DFT results

yttrium-doped TiO2 anatase (2 Y in place of titanium and 1 vacant oxygen site in 8 formula units) (lowest arrangement found, stress-free, space group P1) was studied in HSE06 on r²SCAN+rVV10 geometries (remark: not checked against measurements; the anatase cell is probably only metastable; the anatase cell is partly reconstructed), where its computed band gap equals 4.5 eV.

An In atom (bonded to 4 O and 1 H; to 5 O without the defect; 2.41 Å from the defect) at an O vacancy holding one H (charge +1; as H on metal; the missing O was bonded to 1 In, 1 Ga and 1 Zn; nearest metals Ga at 1.8 Å, Zn at 2.1 Å, In at 2.4 Å, Zn at 3.0 Å and Ga at 3.5 Å) in glassy InGaZnO4 was studied in DFT (r2SCAN) (remark: not checked against measurements; a learned potential made the glass; includes a lasting rearrangement of the glass; without the cell's charged background, about 0.2 eV higher per unit of positive charge; with the core hole its sign may differ), where its initial-state In 1s binding-energy shift (relative to its element's mean in the defect-free film) equals 0.86 eV and its initial-state In 1s binding-energy shift (relative to the same atom without the defect) equals 0.48 eV.

Within HSE06 (partly with r²SCAN force constants) + T-matrix and Boltzmann transport, interstitial Fe in BN in F-43m (charge +2, no free-carrier scattering, 1e20 defects/cm³, 300 K, relaxation-time approximation) (remark: the same calculation in r2SCAN missed its lab check on dopants that give free carriers; the defect's scattering is probably a little low; from a small supercell, whose images affect the defect strongly; rough, as a distortion around the defect is nearly unstable) is found to have a phonon frequency (below which 50% of the heat is carried) of 12 THz and a phonon mean free path (below which 50% of the heat is carried) of 48 nm.

Within HSE06 on r²SCAN geometries, a Ga atom (bonded to 4 O; 2.31 Å from the defect) at interstitial H (charge -1; as H on metal; nearest metals Ga at 1.5 Å, Ga at 2.3 Å, Zn at 2.5 Å, Zn at 3.0 Å and Ga at 3.1 Å) in amorphous multicomponent oxide with In, Ga and Zn cations in a mole ratio of 1:1:4 (remark: such values missed their lab check; a learned potential made the glass; usually not the lowest form at this charge) is found to have a quadrupole coupling C_Q of ⁷¹Ga of -10.5 MHz.

Co substituting for Si at the coincidence interface of Si-terminated CoSi2(111) with N-terminated WC-type TaN(0001) (one antisite atom per 0.86 nm², matched at 7:12 surface cells, rotated by 10.9°, TaN strained by -2.2% and -2.2%) was studied in DFT (r2SCAN) (remark: not checked against measurements; an idealized interface, with no sites tried inside the TaN; a lower structure may exist; the clean interface may be only metastable; the antisite atom relaxes over 1 Å off that site), where its segregation energy from a substitutional site in bulk CoSi2 (negative if bound) (most stable site) equals -0.46 eV.

The etch step *AlF + HF(g) → *AlF-F + H (on 1 O) (HF splitting its H-F bond; once the site has reacted with 1 HF) on clean α-Al2O3(0001) surface (1.37 nm² cell) was studied in r²SCAN+rVV10, where its Al-F distance at the transition state (a bond that the reaction forms) equals 1.94 Å, its F-H distance at the transition state (a bond that the reaction breaks) equals 1.26 Å and its lower bound on the transition state's imaginary frequency equals 91 cm-1.

Within DFT (r2SCAN), O interstitial in amorphous In-Ga-Zn-O (In:Ga:Zn = 5:1:3) (at a site where it rests at charge 0 as a peroxide ion, with O bonded to Zn at 1.97 Å, In at 2.35 Å, and O bonded to In at 2.11 Å, In at 2.16 Å) (remark: a learned potential made the glass; not checked against measurements, and a related check on crystals missed; one site in one model) is found to have a transition level above valence band (0/-2) of 0.46 eV.

Within DFT-PBEsol, Re (hcp) bicrystal with a (22-41) symmetric tilt boundary, rotation axis [1-100] (remark: not checked against measurements; a lower structure may exist; the work of separation may be too high; may not be converged) is found to have a work of separation of 5.72 J/m².